Simulation summary

orthorhombic HfPtSi2 [Cmcm, #63] | r2SCAN | Hf 5d projected DOS at the Fermi level (states/eV per Hf atom): 0.34 | Pt 5d projected DOS at the Fermi level (states/eV per Pt atom): 0.043 | Si 3p projected DOS at the Fermi level (states/eV per Si atom): 0.056
NH4Y(SO4)2·H2O [P21/c] | r2SCAN | distance between the nearest hydrogen and oxygen atoms: 0.97 angstrom | distance between the nearest nitrogen and hydrogen atoms: 1.02 angstrom | distance between the nearest sulfur and oxygen atoms: 1.46 angstrom | distance between the nearest yttrium and oxygen atoms: 2.29 angstrom
Ca4CoO6 [R-3c] | r²SCAN+U | Co 3d PDOS per atom integrated over occupied states: 7.0 | occupied Co 3d band center relative to the valence band maximum: -3.34 eV | O 2p PDOS per atom integrated over occupied states: 5.2 | occupied O 2p band center relative to the valence band maximum: -1.79 eV
monoclinic Ca2TaWO6 [P2_1/m, #11] | r²SCAN+U | maximum spin moment within an atomic sphere: 1.35 μ_B | total energy of the lowest non-AM ordering minus that of the lowest AM ordering: -12 meV per magnetic atom
Pd9AuAl2 [P4/mmm] | r2SCAN | EFG tensor eigenvalue V_zz for Al: -0.23 ×10²¹ V/m² | EFG asymmetry parameter η at the Al site: 0.00 | absolute value of eQV_zz/h at the aluminum nucleus: 0.813 MHz | position of the highest-frequency peak in the aluminum NQR spectrum: 0.244 MHz
beta-Sr2GeN2 | r2SCAN | K_0: 67 GPa
monoclinic BaYAgTe2Se [C2/m, #12] | r²SCAN+rVV10 | EFG tensor eigenvalue V_zz for Se: 6.51 ×10²¹ V/m² | EFG asymmetry parameter η at the Se site: 0.81
tetragonal La2Ni3AuSn4 [P-4m2, #115] | r2SCAN | La 5d PDOS per atom integrated over occupied states: 2.2 | centre of gravity of the occupied La 5d states with respect to the Fermi energy: -2.35 eV | La 4f PDOS per atom integrated over occupied states: 0.2 | centre of gravity of the occupied La 4f states with respect to the Fermi energy: -1.61 eV | Ni 3d PDOS per atom integrated over occupied states: 8.9 | centre of gravity of the occupied Ni 3d states with respect to the Fermi energy: -1.69 eV